formula	space group	case	method	remark	result
(010) CoNiSi₂ surface	Pmc2₁	film thickness 11.7 Å	LDA	-	mean density of states in a window of roughly ±0.2 eV centred on E_F 0.511 states/eV per atom
Nb3Te4	P63/m	(0001) surface, 9.1 Å film	optB88-vdW	-	mean density of states in a window of roughly ±0.2 eV centred on E_F 0.843 states/eV per atom
diamond-cubic Ge	-	-	PBE	-	mean density of states in a window of roughly ±0.2 eV centred on E_F 0.009 states/eV per atom
(100) AuCoSi₂ surface	Pmn2₁	film thickness 7.0 Å	vdW-DF-cx	-	mean density of states in a window of roughly ±0.2 eV centred on E_F 0.566 states/eV per atom
TiZr	-	(100) film, about 8 Å thick ({11-20} on the underlying hexagonal axes)	PBEsol	-	mean density of states in a window of roughly ±0.2 eV centred on E_F 1.323 states/eV per atom
(100) HfNiSi₂ surface	Pmn2₁	film thickness 3.8 Å	PBE	-	mean density of states in a window of roughly ±0.2 eV centred on E_F 0.399 states/eV per atom
NbS₂Se₂W	Cm	two-dimensional structure, 1-layer slab	r2SCAN	-	mean density of states in a window of roughly ±0.2 eV centred on E_F 0.483 states/eV per atom
PdNi	Pmmn	-	PBE	-	mean density of states in a window of roughly ±0.2 eV centred on E_F 1.617 states/eV per atom; spin polarization P close to the Fermi level -81.17 %; maximum local spin moment 0.864 μB; VRH shear modulus G 57.73 GPa; modulus of elasticity (Hill average) 155.9 GPa; ν_VRH 0.351
(010) CoGe₂Ni surface	Pmc2₁	film thickness 11.9 Å	LDA	-	mean density of states in a window of roughly ±0.2 eV centred on E_F 0.357 states/eV per atom
(110) Al₅Cu₃Ru₂ surface	C2/m	film thickness 11.9 Å	BLYP	-	mean density of states in a window of roughly ±0.2 eV centred on E_F 0.384 states/eV per atom
(0001) BiRb₃ surface	P6₃/mmc	film thickness 17.4 Å	PBE	-	mean density of states in a window of roughly ±0.2 eV centred on E_F 0.130 states/eV per atom
(112̄0) Ge₂PbSi surface	R3m	film thickness 6.3 Å	LDA	-	mean density of states in a window of roughly ±0.2 eV centred on E_F 0.544 states/eV per atom
(110) B2 RuTi surface	Pm3̄m	film thickness 8.6 Å	PBEsol	-	mean density of states in a window of roughly ±0.2 eV centred on E_F 0.722 states/eV per atom
(110) β-SiZr surface	-	film thickness 13.9 Å	LDA	-	mean density of states in a window of roughly ±0.2 eV centred on E_F 0.616 states/eV per atom
(110) ZrSi2-type HfSi₂ surface	-	film thickness 7.1 Å	r2SCAN	-	mean density of states in a window of roughly ±0.2 eV centred on E_F 0.361 states/eV per atom
(100) low-temperature Ni₃Sn₂ surface	-	film thickness 3.5 Å	r2SCAN	-	mean density of states in a window of roughly ±0.2 eV centred on E_F 0.753 states/eV per atom
(111) L12 TiZn₃ surface	-	film thickness 17.8 Å	WC	-	mean density of states in a window of roughly ±0.2 eV centred on E_F 0.768 states/eV per atom
(001) rock-salt CV surface	-	film thickness 16.5 Å	LDA	-	mean density of states in a window of roughly ±0.2 eV centred on E_F 0.558 states/eV per atom
(001) BCo surface	Pnma	film thickness 7.8 Å	LDA	-	mean density of states in a window of roughly ±0.2 eV centred on E_F 0.750 states/eV per atom
As₄MoNb	C2/m	-	PBEsol	-	mean density of states in a window of roughly ±0.2 eV centred on E_F 0.565 states/eV per atom
TaW₂	-	(101̄0) surface slab, approx. thickness: 8 Å, orientation: {211} (parent cubic basis), substitution: Re for outermost W	LDA (VWN)	-	mean density of states in a window of roughly ±0.2 eV centred on E_F 0.880 states/eV per atom
RuIrSi2	P4/mmm	(110) surface, 19.0 Å film	r2SCAN	-	mean density of states in a window of roughly ±0.2 eV centred on E_F 0.399 states/eV per atom
(110) NiSiV surface	F4̄3m	film thickness 3.8 Å	PBEsol	doubtful	mean density of states in a window of roughly ±0.2 eV centred on E_F 0.418 states/eV per atom; spin polarization P close to the Fermi level 48.62 %
(001) C₃Hf₂Ta surface	I4/mmm	film thickness 20.6 Å	PBE	-	mean density of states in a window of roughly ±0.2 eV centred on E_F 0.203 states/eV per atom
Cu₂NiSn	Pmn2₁	-	PBE	-	mean density of states in a window of roughly ±0.2 eV centred on E_F 0.440 states/eV per atom
(112̄0) Hf₂N₃Zr₂ surface	R3m	film thickness 8.0 Å	PBE	-	mean density of states in a window of roughly ±0.2 eV centred on E_F 0.539 states/eV per atom
(001) B₄Fe surface	Pnnm	film thickness 9.0 Å	LDA	doubtful	mean density of states in a window of roughly ±0.2 eV centred on E_F 0.405 states/eV per atom
TaW	Cmmm	-	AM05	-	mean density of states in a window of roughly ±0.2 eV centred on E_F 0.762 states/eV per atom; average electron speed at the Fermi level 6.280 10⁵ m/s
rock-salt HfN	Fm-3m	(001) surface, 13.5 Å film	PBE	-	mean density of states in a window of roughly ±0.2 eV centred on E_F 0.274 states/eV per atom
(100) Al₅V₂ surface	P4/mbm	film thickness 9.0 Å	PBEsol	-	mean density of states in a window of roughly ±0.2 eV centred on E_F 0.948 states/eV per atom
(110) GeSiW surface	I4mm	film thickness 4.6 Å	PBE	-	mean density of states in a window of roughly ±0.2 eV centred on E_F 0.904 states/eV per atom
L10 NiFe	P4/mmm	(110) surface, 8.8 Å film	RPBE	-	mean density of states in a window of roughly ±0.2 eV centred on E_F 0.819 states/eV per atom; spin polarization P close to the Fermi level -61.86 %; maximum local spin moment 3.032 μB